Calculated properties

We ran HSE06 hybrid DFT on AlAs4In4P (Imm2) and found that its calculated direct band gap is 0.880 eV.
When MnTi4 (I4/m) is calculated with PET-OMat-S (machine-learned potential), the G_VRH is 40.81 GPa, the isotropic Young's modulus in the Voigt–Reuss–Hill (VRH) scheme is 110.2 GPa, the elastic stiffness c11 is 178.9 GPa, the elastic stiffness c12 is 96.96 GPa, the elastic stiffness c13 is 81.84 GPa and the elastic stiffness c33 is 224.4 GPa.
We ran GGA-PBEsol on BrCuINa (P3m1) (keeping the AgCuBrI lattice) and found that its minimum optical phonon frequency ω_min at the Γ point (imaginary modes negative) is 14.25 cm-1.
When InLiNbRh (F-43m) is calculated with MACE-MPA-0 (machine-learned potential), the minimum optical phonon frequency ω_min at the Γ point (imaginary modes negative) is 182.1 cm-1.
When C8H20AuF6N4P (C2/m) (under 2 GPa pressure) is calculated with rVV10, the calculated bandgap is 3.25 eV.
We ran PET-OMat-S (machine-learned potential) on Ba5Mg (C2/m) and found that its volume per atom is 56.7 Å³/atom.
When silicon diselenide (Fd-3m) is calculated with HSE06 hybrid DFT, the calculated bandgap is 0.00 eV. Experiment gives SiSe2 (phase not stated) a band gap of 2.4 eV.
We ran HSE06 hybrid DFT on AsB2P (I-42d) ([001] axis strained uniaxially by -0.8%) and found that its volume per atom is 12.4 Å³/atom.